Computed values

a-HfO2 (6.7 F/nm²), surface Hf atom (bonded to 5 O and F, and to O of the adsorbate; 3.3 Å below the adsorbate-free surface's top heavy atom) beside intact adsorbed acetylacetone (enol), coverage 0.84 per nm² by PBEsol ΔSCF on r2SCAN+rVV10 geometries (remark: its lab check passed, but had no case like this; one small patch, and a learned potential made the glass; the surface is metastable, as it has a lower form; its calibration, in a metal, may not carry over; less sure for a transition metal in a compound) => core-level Hf 4f7/2 binding energy (from the vacuum level of the adsorbate-free surface, calibrated to one measured line) 22.19 eV